First-principles data

[HISS] wurtzite GaN (P63mc), Ca on Ga's site next to Cd on Ga's site, net spin 1 μB at charge -1 and 0 μB at charge -2, in a metastable form at charge -2 (remark: the pair isn't bound at some charges; such barriers missed their lab check, and real ones can be far lower): classical electron-capture energy barrier from the crossing of the configuration-coordinate curves, initial charge -1 = 1.02 eV, electron capture barrier from Marcus theory (initial charge state -1) = 1.10 eV, ΔEb for h⁺ capture (Marcus), initial charge state -2 = 0.44 eV
[r2SCAN] amorphous indium-gallium oxide (3:1 In:Ga), O atom (bonded to 3 In; 3.05 Å from the defect) at an O vacancy (charge +2; the missing O was bonded to 2 In and 2 Ga; nearest metals Ga at 2.0 Å, Ga at 2.1 Å, In at 2.6 Å, In at 2.7 Å and In at 3.6 Å) (remark: such values missed their lab check; a learned potential made the glass): oxygen-17 quadrupolar coupling C_Q = 4.29 MHz, electric field gradient asymmetry parameter = 0.15
[r²SCAN+rVV10] O vacancy in the near-interface region of amorphous Al2O3 on a single MoS2 layer, 5.3 Å into the amorphous Al2O3 from interface 2, at a site bonded to 3 Al, Fermi level at the VBM of monolayer MoS2, against O2 molecules (remark: one site in one model; not checked against measurements): E_f (q = +1) = 5.01 eV, E_f (q = 0) = 6.86 eV
[r²SCAN+rVV10] clean InAs (111)B substrate with the (2×2) surface structure, reaction HCl(g) → Cl* + H* (dissociative adsorption) at two atoms of one trimer (bare As and bare As), 1.92 nm² cell: transition-state interatomic distance of the Cl–As bond made in the reaction = 2.93 Å, transition-state interatomic distance of the H–As bond made in the reaction = 1.53 Å, transition-state interatomic distance of the Cl–H bond broken in the reaction = 2.15 Å, lower-bound estimate of the transition structure's imaginary frequency = 420 cm^-1
[PBEsol ΔSCF on r²SCAN+rVV10 geometries] clean (110) surface of molybdenum, C atom (bonded to 2 H and C, and to 3 Mo of the surface; one of 2 alike) of intact adsorbed (2,4-dimethylpentadienyl)(ethylcyclopentadienyl)ruthenium, coverage 0.89 per nm² (remark: not checked against measurements; partly dissociated, with a bond stretched by over 18%): core-level C 1s binding-energy shift (relative to C bonded to 2 H, C and Ru in gaseous Ru(EtCp)(dmpd), after adding the adsorbate-free surface's work function) = 0.04 eV
[r2SCAN] HfC (Fm-3m), vacancy-mediated antimony diffusion, on Hf's site, paired with a vacancy of Hf (remark: not checked against measurements): vacancy–solute binding energy, positive for attraction = 1.94 eV
[r²SCAN+rVV10] α-cristobalite SiO2(101) with 4.9 single silanols per nm², band of the bend of OH bonded to Ru and Si (one mode per cell) at the reacting site after the step O-Ru(C5H5)(CO)2* + H2O → O-Ru(OH)(CO)2* + CpH (earlier: RuCpEt(CO)2 binds at O-H and loses Et as C2H6), 1.6 nm² cell (remark: not checked against measurements; the product may have lower forms): IR intensity per cell from the dynamic dipole normal to the surface = 49 km/mol
[rev-vdW-DF2] the reaction Rh(cod)(Cp)* → Rh(cod)* + (Cp)* on Rh(211) precovered with 7.3 CO per nm², 1.78 nm² cell, cod: 1,5-cyclooctadiene (remark: this method missed its lab check on clean surfaces' barriers; an adsorbate's ring lies on the surface, and has nearly left its metal): transition-state energy relative to the adsorbed reactant = 0.15 eV
[PBEsol on r²SCAN geometries] Hf on W's site in amorphous Ni55W45, mean over sites (remark: not checked against measurements; a learned potential made the glass; only 1 site gave a value): E_f of the substitutional defect relative to bulk Hf and bulk W = -0.74 eV
[rev-vdW-DF2] (111) face of bare gold, ordered monolayer of the carboxylic acid C7H6O2 (R-COOH → RCOO* + ½ H2, R = phenyl), 3.43 molecules per nm², 1 per cell (remark: without the herringbone reconstruction): mean number of adsorbate–substrate bonds = 2 per molecule, mean d(O_mol–Au_surf) = 2.24 Å
[HSE06] beta-Ga2O3, hafnium atom occupying a gallium lattice site next to the gallium vacancy, charge 0, spin 1, on the Ga site with 4 O at a mean 1.84 Å and the Ga site with 4 O at a mean 1.84 Å, about C2h symmetry: total spin-up minus spin-down population of the Ga atoms = -0.03 electrons, total spin-up minus spin-down population of the Hf atoms = 0.00 electrons, total spin-up minus spin-down population of the O atoms = 2.03 electrons
[PW6B95-D3(BJ)//ωB97X-D3(BJ)] reactant-side complex (gas-phase ligand exchange, GaH(C2H5)2 + BH3 → GaH2(C2H5) + BH2CH2CH3), singlet (remark: not checked against measurements): relative enthalpy ΔH at 298 K (isolated reactants taken as zero) = -158.3 kJ mol⁻¹
[r²SCAN+rVV10] bare α-Al2O3(0001) slab, band of the rock of CH3 bonded to Si (mixed with the Si-C stretch of CH3 bonded to Si; antisymmetric Si-C stretch of CH3 bonded to Si; the 4th highest in wavenumber of 4 such; 2 modes per cell) at the reacting site after the step SiMe3Cl → SiMe3* + Cl*, 1.4 nm² cell (remark: such values missed their lab check in r2SCAN+rVV10; other bonds also changed, which the equation doesn't show; the product may have lower forms): ω_harm (intensity-weighted mean) = 674 cm^-1
[DD-PBE0 on HSE06 geometries] m-ZrO2, carbon atom occupying an oxygen lattice site next to a gallium atom occupying a zirconium lattice site, charge +2, spin 1/2, on the O site with 3 Zr at a mean 2.09 Å, about C1 symmetry: total spin-up minus spin-down population of the C atoms = 0.47 electrons, total spin-up minus spin-down population of the Ga atoms = 0.03 electrons, total spin-up minus spin-down population of the O atoms = 0.29 electrons, total spin-up minus spin-down population of the Zr atoms = 0.20 electrons
[LAK on r²SCAN geometries] amorphous indium-gallium oxide (2:1 In:Ga), O atom (bonded to 1 In and 2 Ga; 3.67 Å from the defect) at interstitial H (charge +1; as a hydroxyl; nearest metals In at 2.5 Å, In at 2.6 Å, In at 2.8 Å, Ga at 2.9 Å and In at 3.0 Å) (remark: such values missed their lab check; a learned potential made the glass; includes a lasting rearrangement of the glass): oxygen-17 quadrupolar coupling C_Q = 5.45 MHz
[r²SCAN+rVV10] amorphous phase of LaAlO3, reaction La-O + HBr → La-Br + H-O of one molecule with one La-O bond, at one 2.79 Å bond picked for a low transition state, with the attacked La bonded to 6 O, and the leaving O to 4 La at angles of 87°, 127° and 130° to the bond (remark: a learned potential made the glass): computed supercell bandgap at the Γ point prior to insertion of the molecule = 4.15 eV